First-principles data

amorphous Ga-Zn-O with Ga:Zn = 2:1, Ga atom (bonded to 5 O; 2.75 Å from the defect) at interstitial H (charge +1; as a hydroxyl; nearest metals Ga at 2.4 Å, Zn at 2.5 Å, Zn at 2.5 Å, Ga at 2.7 Å and Ga at 2.8 Å); LAK on r²SCAN geometries (remark: such values missed their lab check; a learned potential made the glass); C_Q (e²qQ/h) of ⁷¹Ga -15.2 MHz
amorphous InGaZnO4, Ga atom (bonded to 4 O at 1.82 to 1.98 Å), defect-free, quenched sample 5; DFT-r2SCAN (remark: such values missed their lab check; a learned potential made the glass); C_Q (e²qQ/h) of ⁷¹Ga 27.0 MHz; asymmetry η_Q of the quadrupole coupling tensor 0.43
amorphous In-Ga oxide (In:Ga = 3:1), Ga atom (bonded to 4 O; 3.49 Å from the defect) at an O vacancy (charge +2; the missing O was bonded to 3 In and 1 Ga; nearest metals In at 2.4 Å, In at 2.4 Å, In at 2.7 Å, Ga at 3.0 Å and Ga at 3.5 Å); LAK on r²SCAN geometries (remark: such values missed their lab check; a learned potential made the glass; includes a lasting rearrangement of the glass); C_Q (e²qQ/h) of ⁷¹Ga 17.1 MHz
amorphous In-Ga oxide (In:Ga = 1:1), Ga atom (bonded to 4 O; to 5 O without the defect; 2.34 Å from the defect) at interstitial H (charge +1; as a hydroxyl; nearest metals Ga at 2.3 Å, Ga at 2.3 Å, Ga at 2.5 Å, Ga at 2.9 Å and In at 3.2 Å); HSE06 on r²SCAN geometries (remark: such values missed their lab check; a learned potential made the glass); C_Q (e²qQ/h) of ⁷¹Ga 23.0 MHz
amorphous In-Ga-O with In:Ga = 1:5, Ga atom (bonded to 4 O at 1.82 to 1.88 Å) (the 2nd highest in coupling of 3 such), non-defective cell, melt-quench realization 1; HSE06 on r²SCAN geometries (remark: such values missed their lab check; a learned potential made the glass); C_Q (e²qQ/h) of ⁷¹Ga -14.2 MHz
amorphous phase of In-Ga-Zn-O with 2:1:1 cation stoichiometry, Ga atom (bonded to 5 O; 3.84 Å from the defect) at an O vacancy (charge +2; the missing O was bonded to 4 In; nearest metals In at 2.1 Å, In at 2.5 Å, In at 2.6 Å, In at 2.7 Å and Zn at 3.6 Å); DFT-r2SCAN (remark: such values missed their lab check; a learned potential made the glass); C_Q (e²qQ/h) of ⁷¹Ga -13.0 MHz; asymmetry η_Q of the quadrupole coupling tensor 0.51
amorphous form of Ga2O3, Ga atom (bonded to 4 O at 1.82 to 1.90 Å), non-defective cell, melt-quench realization 3; r²SCAN with semicore states (remark: such values missed their lab check; a learned potential made the glass); C_Q (e²qQ/h) of ⁷¹Ga -18.0 MHz
amorphous phase of In-Ga-Zn-O with 2:1:3 cation stoichiometry, Ga atom (bonded to 4 O; 3.34 Å from the defect) at interstitial H (charge +1; as a hydroxyl; nearest metals Ga at 2.4 Å, In at 2.6 Å, In at 2.7 Å, In at 2.8 Å and In at 3.1 Å); HSE06 on r²SCAN geometries (remark: such values missed their lab check; a learned potential made the glass); C_Q (e²qQ/h) of ⁷¹Ga -21.4 MHz
amorphous phase of In-Ga-Zn-O with 1:4:1 cation stoichiometry, Ga atom (bonded to 5 O; 3.29 Å from the defect) at interstitial H (charge -1; as a hydroxyl; nearest metals Ga at 2.4 Å, Ga at 2.5 Å, Ga at 2.9 Å, In at 3.1 Å and Ga at 3.3 Å); LAK on r²SCAN geometries (remark: such values missed their lab check; a learned potential made the glass; metals trap two of the electrons, and in HSE06 such forms are almost never as stable as charge +1); C_Q (e²qQ/h) of ⁷¹Ga 15.9 MHz
amorphous phase of In-Ga-Zn-O with 2:1:2 cation stoichiometry, Ga atom (bonded to 4 O at 1.81 to 1.86 Å), non-defective cell, melt-quench realization 3; HSE06 on r²SCAN geometries (remark: such values missed their lab check; a learned potential made the glass); C_Q (e²qQ/h) of ⁷¹Ga -13.0 MHz
amorphous phase of In-Ga-Zn-O with 4:1:1 cation stoichiometry, Ga atom (bonded to 6 O at 1.90 to 2.11 Å), non-defective cell, melt-quench realization 3; HSE06 on r²SCAN geometries (remark: such values missed their lab check; a learned potential made the glass); C_Q (e²qQ/h) of ⁷¹Ga -8.0 MHz
amorphous In-Ga-O with In:Ga = 2:1, Ga atom (bonded to 4 O at 1.81 to 1.86 Å), non-defective cell, melt-quench realization 2; r²SCAN with semicore states (remark: such values missed their lab check; a learned potential made the glass); C_Q (e²qQ/h) of ⁷¹Ga 13.6 MHz
amorphous In-Ga-Zn oxide (In:Ga:Zn = 4:2:3), Ga atom (bonded to 4 O; 3.45 Å from the defect) at an O vacancy holding one H (charge -1; as H on metal; the missing O was bonded to 2 In and 1 Zn; nearest metals In at 1.7 Å, In at 2.1 Å, Zn at 2.1 Å, In at 3.4 Å and In at 3.5 Å); HSE06 on r²SCAN geometries (remark: such values missed their lab check; a learned potential made the glass; metals trap two of the electrons, and in HSE06 such forms are almost never as stable as charge +1); C_Q (e²qQ/h) of ⁷¹Ga -10.2 MHz
amorphous In-Ga-Zn oxide (In:Ga:Zn = 1:2:1), Ga atom (bonded to 5 O at 1.90 to 2.02 Å), defect-free, quenched sample 4; r²SCAN with semicore states (remark: such values missed their lab check; a learned potential made the glass); C_Q (e²qQ/h) of ⁷¹Ga -15.2 MHz
amorphous phase of In-Ga-Zn-O with 3:1:1 cation stoichiometry, Ga atom (bonded to 4 O; 3.38 Å from the defect) at interstitial H (charge +1; as a hydroxyl; nearest metals In at 2.4 Å, In at 2.8 Å, Zn at 2.8 Å, In at 2.8 Å and In at 2.9 Å); DFT-r2SCAN (remark: such values missed their lab check; a learned potential made the glass); C_Q (e²qQ/h) of ⁷¹Ga 23.1 MHz; asymmetry η_Q of the quadrupole coupling tensor 0.38
amorphous phase of In-Ga-Zn-O with 2:3:1 cation stoichiometry, Ga atom (with a share of the trapped electrons; neighbours O at 1.89, 1.90 and 1.93 Å; nearest metal In at 2.60 Å; 2.55 Å from the defect) at interstitial H (charge -1; as a hydroxyl; nearest metals Ga at 2.5 Å, In at 2.5 Å, Ga at 2.6 Å, Ga at 3.0 Å and Ga at 3.0 Å); LAK on r²SCAN geometries (remark: such values missed their lab check; a learned potential made the glass; it may ionize in a larger cell; metals trap two of the electrons, and in HSE06 such forms are almost never as stable as charge +1); C_Q (e²qQ/h) of ⁷¹Ga 28.5 MHz; asymmetry η_Q of the quadrupole coupling tensor 0.19
amorphous phase of In-Ga-Zn-O with 2:2:1 cation stoichiometry, Ga atom (bonded to 5 O; 3.49 Å from the defect) at interstitial H (charge -1; as H on metal; nearest metals In at 1.8 Å, In at 1.9 Å, Ga at 2.7 Å, Ga at 3.2 Å and In at 3.4 Å); LAK on r²SCAN geometries (remark: such values missed their lab check; a learned potential made the glass; usually not the lowest form at this charge); C_Q (e²qQ/h) of ⁷¹Ga 17.5 MHz
amorphous phase of In-Ga-Zn-O with 1:3:6 cation stoichiometry, Ga atom (bonded to 4 O; 2.64 Å from the defect) at interstitial H (charge -1; as H on metal; nearest metals Ga at 1.7 Å, Zn at 1.8 Å, Ga at 2.2 Å, Ga at 2.6 Å and In at 3.5 Å); LAK on r²SCAN geometries (remark: such values missed their lab check; a learned potential made the glass; usually not the lowest form at this charge); C_Q (e²qQ/h) of ⁷¹Ga 16.2 MHz
amorphous In-Ga-Zn oxide (In:Ga:Zn = 1:1:2), Ga atom (bonded to 4 O at 1.84 to 1.89 Å), defect-free, quenched sample 5; r²SCAN with semicore states (remark: such values missed their lab check; a learned potential made the glass); C_Q (e²qQ/h) of ⁷¹Ga -9.1 MHz
amorphous phase of In-Ga-Zn-O with 1:3:2 cation stoichiometry, Ga atom (bonded to 4 O at 1.83 to 1.92 Å), non-defective cell, melt-quench realization 4; HSE06 on r²SCAN geometries (remark: such values missed their lab check; a learned potential made the glass); C_Q (e²qQ/h) of ⁷¹Ga 22.4 MHz